First-principles data

a free-standing (101) film of 6 cation layers cut from anatase (I41/amd) TiO2, 2×1 cell, bare, doped with 1 Al for Ti and 1 interstitial H per 39 Å² cell, dopants in the second cation layer
functional: LDA on r²SCAN+rVV10 geometries
remark: the same calculation in r2SCAN+rVV10 missed its lab check
energy of segregation from the centre of the film (negative if exothermic): -0.085 eV per Al

(101)-oriented alpha-cristobalite SiO2 with 4.9 Q3 Si-OH surface sites per nm², band of the antisymmetric Mo-Cl stretch of Cl bonded to Mo (one mode per cell) at the reacting site before the step O-MoCl4* + SiH4 → O-MoHCl3* + SiH3Cl (earlier: MoCl5 binds at O-H and loses Cl as HCl), 1.6 nm² cell
functional: r²SCAN+rVV10
remark: not checked against measurements
IR intensity per cell from the dynamic dipole normal to the surface: 0.4 km/mol

gallium monophosphide, nearest-neighbor S_P–N_P pair, charge 0, spin 1/2, about Cs symmetry, nucleus: Ga with 1 N at 2.03 Å and 3 P at 2.37 to 2.40 Å, 3.33 Å from the atom with the most spin
functional: r²SCAN on HSE06 geometries
remark: this charge is never the stable one; the isotropic part lacks core polarization; in a test radical the isotropic part was over 25% off the all-electron value
isotropic hyperfine parameter a(⁶⁹Ga): 340 MHz
anisotropic part (A∥ − a_iso)/2 of the ⁶⁹Ga hyperfine interaction: 7.74 MHz

MoI4* → MoI3* + I* on Mo(110) precovered with 10.7 O/nm², 1.12 nm² cell
functional: harmonic transition-state theory on r²SCAN+rVV10//rev-vdW-DF2
remark: the same calculation in rev-vdW-DF2 missed its lab check on clean surfaces' barriers; the layer rearranges into a higher form than its reference, and a lower one may exist; it may split as it lands; the layer has a lower arrangement that the search missed; the saddle has no imaginary mode on a rigid slab; may be too fast, as any rise to the separated fragments isn't counted
log10 k_fwd (s⁻¹) at 200 °C: 2.3
log10 k_fwd (s⁻¹) at 300 °C: 4.1
log10 k_fwd (s⁻¹) at 400 °C: 5.4

a-In-Ga-Zn-O (In:Ga:Zn = 2:1:1) containing an O_i defect, at a site where it rests at charge 0 as a peroxide ion, with O bonded to Ga at 2.01 Å, In at 2.18 Å, and O bonded to In at 2.20 Å, In at 2.21 Å, In at 2.60 Å, Fermi level at the conduction band minimum, against ½O2
functional: r²SCAN
remark: a learned potential made the glass; not checked against measurements, and a related check on crystals missed; one site in one model; includes a lasting rearrangement of the glass
E_form, charge state -2: -0.60 eV

vacant O site near the interface of orthorhombic-phase HfO2(100) on amorphous SiO2, 4.5 Å into the orthorhombic HfO2 from interface 1, at a site bonded to 3 Hf
functional: HSE
remark: one site in one model; a metastable level; this method missed its lab check
(-1/-2) charge transition level above the a-SiO2 VBM: 5.76 eV
trap level (-1/-2) below EC of a-SiO2: 1.71 eV

the reaction Ir(acac)(CO)2* → Ir(acac)(CO)* + CO* on Ir(211) precovered with 5.5 H per nm², 1.82 nm² cell, acac: acetylacetonate
functional: harmonic transition-state theory on RPBE//rev-vdW-DF2
remark: may be too fast, as any rise to the separated fragments isn't counted
base-10 logarithm of the reaction probability per incident gas molecule at 300 °C, if not blocked by the layer: -2.1

Al vacancy close to the Al0.25Ga0.75N(0001)/Al2O3 interface, 0.8 Å into the Al0.25Ga0.75N from interface 1, the Ga face, (0001), of Al0.25Ga0.75N against Al2O3, at a site bonded to 3 N + 1 O
functional: HISS
remark: one site in one model; a metastable level in HSE06; includes a wider rearrangement of the stack; not converged with the cell's size; a broken-symmetry spin state; the same calculation in HSE06 missed its lab check
thermodynamic charge transition level ε(+1/0) referenced to the Al0.25Ga0.75N valence band maximum: 2.68 eV

hydroxylated h-La2O3(0001) with 10.0 OH/nm², reaction O-H* + O-AlMe2* → (O)2AlMe* + CH4 (later ligand exchange; following O-H* + AlMe3 → O-AlMe2* + CH4; the grafted Al is bonded to one O and one OH of the surface), 1.20 nm² cell
functional: r²SCAN+rVV10
remark: may be largely strain; other bonds change too
ZPE(separated products) − ZPE(initial state): -0.01 eV

amorphous InGaZnO4, O atom (neighbours Zn at 2.02 Å (which has 4 O), In at 2.15 Å (4 O), In at 2.27 Å (6 O), In at 2.32 Å (3 O); 4.35 Å from the defect) at an O vacancy holding one H (charge 0; as H on metal; the missing O was bonded to 3 In and 1 Zn; nearest metals Zn at 1.8 Å, In at 2.2 Å, In at 2.4 Å, In at 2.4 Å and Ga at 3.7 Å)
functional: LAK on r²SCAN geometries
remark: a learned potential made the glass; it may ionize in a larger cell; this form is never the stable one in HSE06
atomic s spin population ρs in the PAW sphere: 0.008 electrons
on-site p spin magnetisation within the PAW radius: 0.047 electrons

In-Ga-O in the amorphous phase (In:Ga at. ratio 3:1), In atom (bonded to 6 O at 2.07 to 2.36 Å), defect-free, quenched sample 8
functional: r²SCAN
remark: such values missed their lab check, which had only other elements; a learned potential made the glass
C_Q (e²qQ/h) of ¹¹⁵In: 249 MHz
η (EFG): 0.43

In-Ga-Zn oxide (amorphous, 3:2:1 metal atomic ratio), Ga atom (bonded to 4 O at 1.81 to 1.90 Å), defect-free, quenched sample 7
functional: r²SCAN
remark: such values missed their lab check; a learned potential made the glass; the sign means little, as η is near 1
⁷¹Ga quadrupole coupling C_Q (eQV_zz/h): 13.3 MHz
η (EFG): 0.90

interstitial O near the interface of amorphous Al2O3 on amorphous InGa3Zn2O8, 6.9 Å into the amorphous InGa3Zn2O8 from interface 2, bonded to 2 O at charge +2, bonded to 1 Ga + 2 In at charge -2, Fermi level at the VBM of amorphous InGa3Zn2O8, against O2 molecules
functional: r²SCAN
remark: one site in one model; not checked against measurements
E_form(q = +2): 0.19 eV
E_form(q = +1): 0.40 eV
E_form(q = 0): 1.12 eV

rutile TiO2 with 1 Lu for Ti and 1 interstitial H in 16 formula units, lowest arrangement found, stress-free, space group P1, the ideal rutile cell's axes a ≤ b, single domain at 0 K and fixed strain
functional: GGA-PBEsol
remark: the same calculation in r2SCAN+rVV10 missed its lab check; the rutile cell can't hold a distortion that may lower it; seems to include a switch that may be irreversible; the cell is polar, so this may be a frozen ferroelectric's response; undoped rutile TiO2 comes out much too soft
c-axis relative permittivity between −1 and +1 MV/cm: 327
field-induced polarisation along c at 1 MV/cm, stiffer sense: 18.24 μC cm⁻²
energy-storage density W at E = 1 MV/cm (E ∥ c, stiffer polarity): 7.74 J/cm³
dielectric polarization induced by a c-axis bias of 1 MV/cm of the softer polarity: 39.56 μC cm⁻²
volumetric energy density stored on charging to 1 MV/cm along c with the softer bias polarity: 14.19 J/cm³

trigonal intermetallic Cu2Al3 (space group P-3m1), isolated [0001] wire in vacuum, 1.22 nm in diameter,, 40 atoms per repeat, as Al24Cu16, 300 K, current along the wire
functional: r²SCAN
remark: not checked against measurements
ballistic electrical conductance for a chemical potential shift of -0.2 eV: 6.78 G₀
ballistic electrical conductance for a chemical potential shift of -0.1 eV: 6.42 G₀
ballistic electrical conductance for a chemical potential shift of +0.1 eV: 3.89 G₀
ballistic electrical conductance for a chemical potential shift of +0.2 eV: 6.30 G₀

clean wurtzite ZnO(10-10), F atom (bonded to 2 Zn of the surface) of the adsorbed product of the step WF5* → WF4* + F* (earlier: WF6 dissociates at its bond to F), coverage 0.75 per nm²
functional: r²SCAN on r²SCAN+rVV10 geometries
remark: the product may have lower forms
ground-state partial charge on F from Bader analysis: -0.74 e
Bader charge of F with the core hole (hole charge included): -0.01 e
increase in the adsorbate's Bader electron population with the core hole (an overestimate of the charge transfer): 0.23

gas-phase dissociative ionization e⁻ + ScCl3(NMe3) → ScCl2(NMe3)⁺ + Cl + 2 e⁻
functional: PBE0-D3(BJ)//ωB97X-D3(BJ)
remark: not checked against measurements
thermochemical threshold Eth(0 K): 11.18 eV

Ru(10-10) slab, initially bare, with S surface coverage of 17.4 atoms per square nanometre, reaction H2S(g) → S(surface) + H2(g), 0.92 nm² cell
functional: r²SCAN+rVV10
remark: this method missed its lab check; a rebuilt layer, which a real surface needn't reach; r2SCAN+rVV10's magnetism here may be an artefact
cumulative average reaction energy up to this coverage, starting from zero: -1.25 eV

wurtzite AlN (space group P63mc), Si on Al's site next to a vacancy of N, net spin 1 μB at charge +1 and 0 μB at charge 0
functional: r²SCAN
remark: such energies were too low in their lab check
Eem for electron capture at q = +1 (vertical, if radiative): 0.93 eV
vertical optical ionization energy, electron to the conduction band, initial charge state 0: 2.49 eV
vertical emission energy for radiative capture of a hole by the defect in charge state 0: 2.41 eV
optical ionization energy (vertical) for hole detrapping from charge +1: 3.98 eV

gas-phase formation of B(OH)3 and CH4 from B(CH3)(OH)2 and H2O by protonolysis
functional: transition-state theory with Eckart tunneling on r²SCAN-D4//ωB97X-D3(BJ)
remark: the same calculation in ωB97M-V missed its lab check on rates
base-10 logarithm of the limiting high-pressure rate constant k∞ in cm³ molecule⁻¹ s⁻¹ at 100 °C: -31.8
base-10 logarithm of the limiting high-pressure rate constant k∞ in cm³ molecule⁻¹ s⁻¹ at 200 °C: -28.0
base-10 logarithm of the limiting high-pressure rate constant k∞ in cm³ molecule⁻¹ s⁻¹ at 300 °C: -25.4
base-10 logarithm of the limiting high-pressure rate constant k∞ in cm³ molecule⁻¹ s⁻¹ at 400 °C: -23.6

ordered Hf0.5Zr0.5O2 (space group Pc), nearest-neighbor Ta_Hf–Al_Zr pair, polar orthorhombic phase, Hf and Zr in alternate (001) planes, charge +1, spin 1/2, about C1 symmetry, nucleus: Ta with 7 O at 1.93 to 2.22 Å, part of the defect, 3.25 Å from the atom with the most spin
functional: PBEsol on HSE06 geometries
remark: transition-metal guests' couplings missed their lab check; a lower, rearranged state exists; the isotropic part lacks core polarization
tantalum-181 axial hyperfine constant (A∥ − a)/2: 0.66 MHz

TaN(100) (cubic, clean, distorted), N atom (bonded to 2 C and Si, and to Ta of the surface; one of 2 alike) of intact adsorbed SiH2(NEt2)2, coverage 0.65 per nm²
functional: RPBE ΔSCF on r²SCAN+rVV10 geometries
remark: not checked against measurements; the thin slab distorts; the surface is metastable, as it has a lower form; the slab is probably too thin, so it may be 0.4 eV off; the hole is probably overscreened in this small cell
core-level N 1s binding-energy shift (relative to N bonded to 2 C and Si in gaseous SiH2(NEt2)2, after adding the adsorbate-free surface's work function): -0.44 eV

monoclinic zirconium(IV) oxide (space group P2_1/c), nearest-neighbor La_Zr–Al_Zr pair, charge -2, atom: Al with 6 O at 1.84 to 2.11 Å, part of the defect
functional: HSE06 ΔSCF on r²SCAN geometries
remark: such values missed their lab check, which had only other elements
Al 2p BE shift referenced to the aluminum-on-zirconium defect with charge -1: -0.42 eV

Ti-for-Si substitution at the CSL interface of tetragonal MoSi2(110) and WC-type TaN(0001) (Ta-terminated), substituting for Si 3.4 Å from the interface plane, one solute atom per 0.71 nm², matched at 4:9 surface cells, rotated by 0.1°, TaN strained by 2.8% and 2.5%
functional: r²SCAN
remark: not checked against measurements; an idealized interface, with no sites tried inside the TaN
solute segregation energy, referenced to a substitutional site in bulk MoSi2 (negative values favour segregation): -0.28 eV

gallium monoarsenide, nearest-neighbor O_As–B_Ga pair, charge -1, Cs symmetry, local vibrational mode: the 2nd highest of 4
functional: r²SCAN
harmonic vibrational frequency shift on substituting ¹⁰B for the defect's ¹¹B: 24.3 cm^-1
change in harmonic vibrational frequency upon ¹⁸O labeling of the ¹⁶O atom of the defect: -1.0 cm^-1

magnesium aluminium oxide spinel, Se_O, with the pure elements as reservoirs
functional: r²SCAN with HSE06 band edges
remark: not checked against measurements
formation energy (EF = Eg/2): 6.98 eV
thermodynamically stable charge state at EF = E_VBM + Eg/2: 0.00 e

slab of Si(110) whose top-layer atoms are each capped with one H, etch step (*Si)(*SiH)2SiBr + Br2(g) → (*Si)(*SiH)SiBr2 + *SiHBr (Br2 breaking the Si-Si chain bond), 1.25 nm² cell
functional: r²SCAN+rVV10
change in zero-point energy upon adsorption, before reaction: 0.01 eV

surface-hydroxylated α-Al2O3(0001) with bridge-bonded OH at an areal density of 15.3 nm⁻², band of the O-H stretch of hydrogen-bonded OH bonded to two Al and Zn (the higher in wavenumber of 2 such; one mode per cell) at the reacting site after the step O-SiMe3* + ZnEt2 → O-ZnEt* + SiMe3Et (earlier: SiMe3(NMe2) binds at O-H and loses NMe2 as HNMe2), 1.4 nm² cell
functional: r²SCAN+rVV10
remark: such values missed their lab check in r2SCAN+rVV10; the product may have lower forms
harmonic frequency: 3584 cm^-1
harmonic band position after H → D exchange: 2611 cm^-1

H2O2* → 2 OH* on CH2CHCH2-precovered Rh(111) (3.0 CH2CHCH2/nm²), 1.01 nm² cell
functional: harmonic transition-state theory on optB88-vdW//rev-vdW-DF2
remark: the same calculation in rev-vdW-DF2 missed its lab check on clean surfaces' barriers
log10 k_fwd (s⁻¹) at 200 °C: 13.0
log10 k_fwd (s⁻¹) at 300 °C: 13.1
log10 k_fwd (s⁻¹) at 400 °C: 13.1
log10 kb (s⁻¹ per site, unit coverages) at 300 °C: -10.2

baddeleyite-type hafnium(IV) oxide, nearest-neighbor Cu_i–Si_Hf pair, charge +2, spin 1/2, about C1 symmetry, nucleus: Hf with 7 O at 2.08 to 2.21 Å and 1 Cu at 2.74 Å, 2.74 Å from the atom with the most spin
functional: r²SCAN on HSE06 geometries
remark: hardly checked against measurements for such a metal; the isotropic part lacks core polarization
¹⁷⁷Hf Fermi contact hyperfine interaction: -4.20 MHz
¹⁷⁷Hf anisotropic hyperfine parameter b (A∥ = a + 2b): -0.20 MHz

Si dangling bond back-bonded to two Si and one O near the SiO2/Si(001) interface, 1.2 Å into the Si from interface 1, total charge +1, reaction: Si-H + H on an anion → bare Si + H2
functional: HSE
remark: one path at one site in one model; the reactants have a lower arrangement; this method missed its lab check
IS energy vs. isolated DB⁰ + H2(g) + h⁺ at the Si VBM: -0.67 eV

the reaction WOCl4* → WOCl3* + Cl* on Si-terminated tetragonal WSi2(112) precovered with 6.4 Cl per nm², 1.24 nm² cell
functional: harmonic transition-state theory on optB88-vdW//rev-vdW-DF2
remark: the same calculation in rev-vdW-DF2 missed its lab check on clean surfaces' barriers; the layer has a lower arrangement that the search missed; the surface itself rearranges; may include a further rebuilding of the surface; any barrier to entering the layer is left out; only an estimate, as no saddle converged; may be too fast, as any rise to the separated fragments isn't counted
base-10 logarithm of the reaction probability per incident gas molecule at 300 °C, if not blocked by the layer: -4.5